orthorhombic HfLi2Na2Te4 (space group C222) by evGW0@r2SCAN -> computed band gap 4.87 eV
tetragonal PbSi5Sn2 (space group P-42m), fixed Sn2GeSi5 cell by DFT (PBEsol) -> computed band gap 0.00 eV
rhombohedral ordered PbGeS1.5Se0.5 (space group R-3m) by hybrid DFT (HSE06) -> computed band gap 0.46 eV
trigonal Cd2HgSSe2 (space group P3m1) by hybrid DFT (HSE06) -> computed band gap 0.88 eV
M'-lutetium orthotantalate (space group P2/c), +1.2% biaxial strain parallel to (100) by hybrid DFT (HSE06) -> computed band gap 5.85 eV
monoclinic BaC3Ca2N6 (space group C2/m) by DFT (LDA) -> computed band gap 3.11 eV
rhombohedral AuBrCa2O2 (space group R-3m), (0001)-plane biaxial strain: -4.5%, cell clamped out of plane by hybrid DFT (HSE06) -> computed band gap 3.86 eV
monoclinic AuBaF6K (space group C2) by WC -> computed band gap 1.64 eV
Zr2RuSi2 (space group Immm), +1% uniaxial strain along [001], other dimensions held by DFT (PBEsol) -> computed band gap 0.00 eV
monoclinic ordered Al0.5In0.5P (space group Cm) by LAK -> computed band gap 2.32 eV [experiment: Al0.5In0.5P (alloy, F-43m): smallest direct gap = 2.61 eV (film, 6e+17 carriers per cm³, p-type cladding layer in laser structure, photoreflectance)]
tetragonal Cl4F2GeRb2 (space group I4/mmm), fixed Cs2GeF2Cl4 cell by DFT (r2SCAN) -> computed band gap 3.62 eV
orthorhombic ordered In0.5Ga0.25Al0.25Sb (space group Amm2) by HISS+SOC -> computed band gap 0.57 eV
hexagonal AgCuFe2O4 (space group P-6m2) by DFT (PBEsol) -> computed band gap 0.00 eV
rhombohedral ordered Mg0.5Cd0.5O (space group R-3m), (0001)-plane biaxial strain: +2%, cell clamped out of plane by hybrid DFT (HSE06) -> computed band gap 2.70 eV
tetragonal Al2GeMgN4 (space group I-42m), -1.5% biaxial strain parallel to (100) by DFT (PBEsol) -> computed band gap 3.32 eV
cubic La3OSn (space group Pm-3m), +0.8% biaxial strain parallel to (001) by hybrid DFT (HSE06) -> computed band gap 0.00 eV
orthorhombic Mn2Se4Sn (space group Cmmm), fixed Mn2SnS4 cell by hybrid DFT (HSE06) (remark: doubtful) -> computed band gap 0.31 eV
orthorhombic CoGeIrSi (space group Pmn21), fixed IrPdGeSi cell by hybrid DFT (HSE06) -> computed band gap 0.00 eV
rhombohedral As2Ga5N3 (space group R3m), +2% biaxial strain parallel to (10-10) by hybrid DFT (HSE06) -> computed band gap 0.00 eV
rhombohedral AsCdInS (space group R3m), ε_[0001] = -0.75%, uniaxial by hybrid DFT (HSE06) -> computed band gap 0.92 eV
monoclinic Cd3PbSSe2Te (space group Cm), fixed PbZn3TeSSe2 cell by hybrid DFT (HSE06) (remark: doubtful: a control may not isolate what it is meant to, or may not be quite as described) -> computed band gap 2.02 eV
PbZnS2 (space group Pmn21), at 2 GPa by rVV10 (remark: doubtful: the gap is so narrow that the bands may be crossed or inverted) -> computed band gap 0.09 eV
TiNiP (space group P-6m2) by HISS -> computed band gap 0.00 eV
orthorhombic CdPbS3Sn (space group Pmn21) by rev-vdW-DF2 -> computed band gap 0.49 eV
trigonal ordered Cd0.75Zn0.25S0.125Se0.875 (space group P3m1) by HISS -> computed band gap 2.06 eV
tetragonal B4GaP4Sb (space group I-4) by DSH -> computed band gap 1.68 eV
orthorhombic magnesium silicon nitride, ε_[100] = -1.2%, uniaxial by TASK -> computed band gap 6.02 eV [experiment: unstrained MgSiN2 (Pna21): band gap = 5.6 eV (X-ray emission and absorption)]
Sc4CuRuAg4 (space group Cmmm) by DFT (r2SCAN) -> computed band gap 0.00 eV
orthorhombic Ga4Ta3 (space group Immm) by DFT (r2SCAN) -> computed band gap 0.00 eV
trigonal Al2O6SnZn (space group P-3m1), +2.4% biaxial strain parallel to (0001) by PBE0 -> computed band gap 1.07 eV
monoclinic CaNa2SSiTe3 (space group Cm), fixed CaAg2SiSTe3 cell by DD-PBE0 -> computed band gap 2.76 eV
rhombohedral B2CaHfO6 (space group R-3c) by HISS+SOC -> computed band gap 8.00 eV